Calculated properties

1. PuO2(SO4) (space group P21/c): r2SCAN+rVV10 formation energy from the elements -2.12 eV per atom
2. Cd₇NiSi₈As₁₂P₄ (space group P1, No. 1): B3LYP formation energy from the elements -0.20 eV per atom
3. Pr₈CoV₃O₃₂As₄ (space group I4̄2m, No. 121): r2SCAN meta-GGA formation energy from the elements -2.74 eV per atom
4. ScTbCaO₄ (space group Pnma, No. 62): r2SCAN meta-GGA formation energy from the elements -3.67 eV per atom
5. Pd₂₁IrGe₈Te₆ (space group Cm, No. 8): r2SCAN meta-GGA formation energy from the elements -0.43 eV per atom
6. Hg₄CuZr₅ (space group P4/n, No. 85): r2SCAN meta-GGA formation energy from the elements -0.11 eV per atom
7. GaPd₂Ge (space group P2₁/m, No. 11): r2SCAN meta-GGA formation energy from the elements -0.51 eV per atom
8. Zr₂SrN₃ (space group P3̄m1, No. 164): DFT (PBEsol) formation energy from the elements -1.64 eV per atom
9. Zr₂HSe (space group P4/nmm, No. 129): r2SCAN+rVV10 formation energy from the elements -0.98 eV per atom
10. Hf₁₂K₆N₁₇ (space group P2/m, No. 10): r2SCAN meta-GGA formation energy from the elements -1.54 eV per atom
11. CsLa4As2Te3 (space group R-3m): r2SCAN meta-GGA formation energy from the elements -1.81 eV per atom
12. rock-salt GeS (space group Fm-3m): r2SCAN+rVV10 formation energy from the elements -0.18 eV per atom; vs experiment: GeS (orthorhombic, Pnma): formation enthalpy -69 kJ/mol
13. CuNi4O5 (space group C2/m): r2SCAN+U formation energy from the elements -1.11 eV per atom
14. Sr4Sb6O19 (space group I23): r2SCAN+rVV10 formation energy from the elements -2.21 eV per atom
15. Sn₃ZrO₈ (space group P4̄2₁m, No. 113): r2SCAN meta-GGA formation energy from the elements -2.31 eV per atom
16. NbKO₂ (space group P6₃/mmc, No. 194): r2SCAN meta-GGA formation energy from the elements -2.28 eV per atom
17. TmBa₂₆O₂₆N (space group Fm3̄m, No. 225): DFT (PBEsol) formation energy from the elements -2.55 eV per atom
18. Ag₄Mg₂La₃As₆ (space group P31m, No. 157): r2SCAN meta-GGA formation energy from the elements -0.91 eV per atom
19. CeCa₂LiSeS₃ (space group Pnma, No. 62): r2SCAN meta-GGA formation energy from the elements -2.21 eV per atom
20. Sn₂RbCsP₂ (space group P3m1, No. 156): r2SCAN meta-GGA formation energy from the elements -0.42 eV per atom
21. Sc5Os4Ga (space group Cmmm): r2SCAN meta-GGA formation energy from the elements -0.48 eV per atom
22. In₂Be₁₅Mg₇Te₂₄ (space group P1, No. 1): r2SCAN meta-GGA formation energy from the elements -0.55 eV per atom
23. Ti₃Si₂N₆ (space group R3̄m, No. 166), non-spin-polarized: r2SCAN meta-GGA formation energy from the elements -1.54 eV per atom
24. Ga₃CuAs₂Se₂ (space group P4̄m2, No. 115): r2SCAN meta-GGA formation energy from the elements -0.51 eV per atom
25. Mg7SnTe8 (space group F-43m): r2SCAN meta-GGA formation energy from the elements -0.90 eV per atom
26. CdTl₃Cl₅ (space group C2/m, No. 12): r2SCAN+rVV10 formation energy from the elements -1.26 eV per atom
27. K3LiNb4O12 (space group P4mm): r2SCAN meta-GGA formation energy from the elements -2.76 eV per atom
28. Al₁₀Co₈Li₅Na (space group P4mm, No. 99): DFT (PBEsol) formation energy from the elements -0.41 eV per atom
29. GaPt₂GeSe₈ (space group C2/m, No. 12): r2SCAN+D4 formation energy from the elements -0.39 eV per atom
30. Bi₅Y₃O₈I₈ (space group Cmm2, No. 35): r2SCAN+rVV10 formation energy from the elements -1.82 eV per atom
31. MgFeGe2O6 (space group R3): HSE06 hybrid DFT formation energy from the elements -1.93 eV per atom
32. PdKRbTeO₅ (space group Pmmn, No. 59): r2SCAN meta-GGA formation energy from the elements -1.33 eV per atom